We ran DFT-PBEsol on TiSiN2O (space group Cc, no. 9) and found that its mean bond length at the Si site for 4-fold coordination is 1.710 Å.

We ran DFT-PBEsol on GeSiN2O (space group Cm, no. 8) and found that its mean bond length at the Si site for 4-fold coordination is 1.709 Å.

We ran DFT-PBE on SnSi2 (space group C2/m) and found that its mean bond length at the Si site for 4-fold coordination is 2.475 Å.

When Mg2GeSiN4 (space group Pc, no. 7) is calculated with DFT-PBE, the mean bond length at the Si site for 4-fold coordination is 1.772 Å.

We ran DFT-r2SCAN on SiGe7 (space group Cm, no. 8) and found that its mean bond length at the Si site for 4-fold coordination is 2.416 Å and its mean bond length at the Ge site for 4-fold coordination is 2.445 Å.

When SnSi2Ge (space group Cm, no. 8) is calculated with DFT-PBE, the mean bond length at the Si site for 4-fold coordination is 2.505 Å and the mean bond length at the Ge site for 4-fold coordination is 2.524 Å.

When Ge3SnSi2N8 (space group Pm, no. 6) is calculated with DFT-PBE, the mean bond length at the Si site for 4-fold coordination is 1.783 Å and the mean bond length at the Sn site for 4-fold coordination is 1.987 Å.

We ran DFT-PBEsol on Si2GeN4 (space group Imma) and found that its mean bond length at the Si site for 4-fold coordination is 1.850 Å.

We ran DFT-PBEsol on SnSiGe2 (space group Cm) and found that its mean bond length at the Si site for 4-fold coordination is 2.475 Å and its mean bond length at the Ge site for 4-fold coordination is 2.515 Å.

When Pb3SiSn4 (space group Cm) is calculated with DFT-PBEsol, the mean bond length at the Si site for 4-fold coordination is 2.705 Å and the mean bond length at the Pb site for 4-fold coordination is 2.851 Å.

When SiGe5N8 (space group Pm, no. 6) is calculated with DFT-PBEsol, the mean bond length at the Si site for 4-fold coordination is 1.763 Å and the mean bond length at the Ge site for 4-fold coordination is 1.835 Å.

When Y2SiGeO7 (space group Cm) is calculated with DFT-PBEsol, the mean bond length at the Si site for 4-fold coordination is 1.646 Å and the mean bond length at the Ge site for 4-fold coordination is 1.749 Å.

When Sc2SiGeO7 (space group Cm) is calculated with DFT-PBE, the mean bond length at the Si site for 4-fold coordination is 1.649 Å and the mean bond length at the Ge site for 4-fold coordination is 1.764 Å.

When Si3Ge3N8 (space group Pm, no. 6) is calculated with DFT-PBE, the mean bond length at the Si site for 4-fold coordination is 1.760 Å and the mean bond length at the Ge site for 4-fold coordination is 1.845 Å.

When Ge2HfSi3N8 (space group Pm, no. 6) is calculated with DFT-PBEsol, the mean bond length at the Si site for 4-fold coordination is 1.781 Å and the mean bond length at the Hf site for 4-fold coordination is 1.996 Å.

We ran DFT-r2SCAN on SnSi3O8 (space group C2, no. 5) and found that its mean bond length at the Si site for 4-fold coordination is 1.617 Å.

When Na4SiGeO6 (space group Cm, no. 8) is calculated with DFT-PBE, the mean bond length at the Si site for 4-fold coordination is 1.660 Å and the mean bond length at the Ge site for 4-fold coordination is 1.786 Å.

We ran DFT-PBE on Sn3SiGe2O12 (space group P2, no. 3) and found that its mean bond length at the Si site for 4-fold coordination is 1.650 Å and its mean bond length at the Ge site for 4-fold coordination is 1.771 Å.

When SiGe2 (space group C2221) is calculated with DFT-r2SCAN, the mean bond length at the Si site for 4-fold coordination is 2.435 Å.

When Si3GeO8 (space group C2) is calculated with DFT-PBE, the mean bond length at the Si site for 4-fold coordination is 1.628 Å and the mean bond length at the Ge site for 4-fold coordination is 1.754 Å.

We ran DFT-PBE on SiGe3O8 (space group C2, no. 5) and found that its mean bond length at the Si site for 4-fold coordination is 1.636 Å and its mean bond length at the Ge site for 4-fold coordination is 1.764 Å.

We ran DFT-PBEsol on Ge3Sn2SiN8 (space group Pm, no. 6) and found that its mean bond length at the Si site for 4-fold coordination is 1.794 Å and its mean bond length at the Sn site for 4-fold coordination is 2.009 Å.

We ran DFT-PBE on Ge3Sn3Si2 (space group Cm, no. 8) and found that its mean bond length at the Si site for 4-fold coordination is 2.581 Å and its mean bond length at the Sn site for 4-fold coordination is 2.690 Å.

When SiGe3N4O2 (space group P1, no. 1) is calculated with DFT-PBE, the mean bond length at the Si site for 4-fold coordination is 1.717 Å.

We ran DFT-PBEsol on Si2CO6 (space group C222, no. 21) (remark: doubtful) and found that its mean bond length at the Si site for 4-fold coordination is 1.610 Å.

We ran DFT-PBE on SnSiO4 (space group P2) and found that its mean bond length at the Si site for 4-fold coordination is 1.640 Å.

We ran DFT-PBE on Pb5Sn2Si (space group Pm, no. 6) and found that its mean bond length at the Si site for 4-fold coordination is 2.797 Å and its mean bond length at the Pb site for 4-fold coordination is 2.954 Å.

We ran DFT-PBEsol on Li8SiGeO8 (space group Amm2, no. 38) and found that its mean bond length at the Si site for 4-fold coordination is 1.656 Å.

When Sn3Ge4Si2C (space group Cm) is calculated with DFT-PBE, the mean bond length at the Si site for 4-fold coordination is 2.549 Å and the mean bond length at the C site for 4-fold coordination is 2.201 Å.

We ran DFT-r2SCAN on Sn3Si3Ge2 (space group P1, no. 1) and found that its mean bond length at the Si site for 4-fold coordination is 2.539 Å.

We ran DFT-PBE on Sn2GeSi2CN8 (space group Pm, no. 6) and found that its mean bond length at the Si site for 4-fold coordination is 1.765 Å and its mean bond length at the C site for 4-fold coordination is 1.599 Å.

When Si (space group C2/m) is calculated with DFT-r2SCAN, the mean bond length at the Si site for 4-fold coordination is 2.358 Å.